Simulation summary

diffusion of O along the (10-11)[1-210] symmetric tilt GB in hcp Ru by GGA-PBEsol (remark: the same calculation in r2SCAN missed its lab check) → segregation energy from its most stable site in bulk Ru (negative if bound) -0.88 eV